DFT results

Calculations on interstitial S (Sᵢ) diffusion in wurtzite zinc monoxide (path: the lowest for long-range travel within one plane, charge +2) with PBEsol (remark: not checked against measurements) yield a migration barrier E_m of 0.75 eV.
With RPBE, we obtain for diffusion of the pair of substitutional Cl and a vacancy on Co sites along the Σ11 (113)[1-10] symmetric tilt grain boundary in fluorite CoSi2 (remark: not checked against measurements; a path might leave an antisite behind; a lower path may exist) a migration barrier E_m, [1-10] direction of 3.24 eV, a migration barrier E_m, [33-2] direction of 3.74 eV, a lowest-direction migration energy relative to bulk of 0.88 eV and a migration barrier in the easiest direction minus the bulk's, plus the segregation energy of -1.26 eV.
With r2SCAN, we obtain for Cd migration by the interstitial mechanism in TiB2 (P6/mmm) (remark: not checked against measurements) a migration energy in the (001) plane of 2.59 eV, a 3D migration barrier of 3.13 eV, a true interstitial energy above the ground-state configuration on a host lattice site of 2.35 eV and a migration barrier for purely interstitial diffusion, without occupying a host lattice site of 0.24 eV.
With r2SCAN, we obtain for He migration by the interstitial mechanism in wurtzite BeO (P63mc) (path: the lowest for long-range travel along one line, charge 0) (remark: not checked against measurements) a migration barrier E_m of 1.84 eV, a volume of migration, defined as +∂E_m/∂p of 2.2 Å³, a ∂E_m/∂ε_biax in the (001) plane, tensile strain positive of -160 meV/% and a strain derivative of the migration barrier for uniaxial stress along [100] (tensile strain positive) of -60 meV/%.
Calculations on Pt diffusion via vacancies in cubic trimolybdenum silicide (Pm-3n, cubic) (substituting for Mo, as a complex with a vacant Mo site) with optB86b-vdW on r2SCAN geometries (remark: not checked against measurements; an upper bound; activation energies built on it missed their lab check) yield an activation energy for migration in the [010] direction of 2.90 eV, an upper bound on the 3D migration barrier of 3.09 eV and a highest transition-state energy among the impurity hops, referenced to the ground-state impurity–vacancy complex of 1.73 eV.
With PBEsol on r2SCAN geometries, we obtain for interstitial W (Wᵢ) diffusion in orthorhombic dinickel silicide (Pnma, orthorhombic) (b is the shortest and c the longest lattice vector) (remark: not checked against measurements; the whole cell distorts, so it may depend on the cell's size) an activation energy for migration in the [010] direction of 1.84 eV, a 3D migration barrier of 2.24 eV and a dissolution energy of W at the rate-limiting saddle point (reference: bulk tungsten) of 6.37 eV.
With PBEsol on r2SCAN geometries, we obtain for interstitial Pd (Pdᵢ) diffusion in cubic hafnium(III) nitride (Fm-3m, cubic) (remark: not checked against measurements) a 3D migration barrier of 1.05 eV, a dissolution energy of Pd at the rate-limiting saddle point (reference: bulk palladium) of 9.92 eV, a true interstitial energy above the ground-state configuration on a host lattice site of 0.99 eV and a migration barrier for purely interstitial diffusion, without occupying a host lattice site of 0.06 eV.
With DD-r2SCAN, we obtain for diffusion of the C_O-V_O complex in hafnon (hafnium(IV) silicate) (path: the lowest for long-range travel along one line, charge -2) (remark: not checked against measurements) a migration barrier E_m of 4.11 eV.
With RPBE, we obtain for diffusion of the pair of substitutional Cl and a vacancy on Si sites along the coincidence interface of tetragonal MoSi2(110) with β-Si3N4(0001) (3:1 coincidence cell, rotation angle 29.9°, Si₃N₄ strained by 3.1% and 2.8%) (remark: the same calculation in r2SCAN missed its lab check; an idealized interface) a migration barrier E_m, [-111] direction of 3.03 eV, an in-plane diffusion barrier ⊥ [-111] of 3.03 eV, a lowest-direction migration energy relative to bulk of 1.66 eV and a migration barrier in the easiest direction minus the bulk's, plus the segregation energy of -0.48 eV.
Calculations on Ta diffusion via vacancies in cubic OsAl (Pm-3m, cubic) (substituting for Al, as a complex with a vacant Al site) with PBEsol on r2SCAN geometries (remark: not checked against measurements; activation energies built on it missed their lab check) yield a 3D migration barrier of 4.97 eV and a highest transition-state energy among the impurity hops, referenced to the ground-state impurity–vacancy complex of 4.97 eV.
With HSE06, we obtain for interstitial Zn (Znᵢ) diffusion in rhombohedral lanthanum aluminium oxide (path: the lowest for long-range travel, charge +2) (remark: not checked against measurements) a migration barrier E_m of 1.03 eV.
With r2SCAN, we obtain for diffusion of the Mo_Ta-V_Ta complex in theta-tantalum(III) nitride (P-6m2, hexagonal) (path: the lowest for long-range travel within one plane) (remark: not checked against measurements) a migration barrier E_m of 3.73 eV.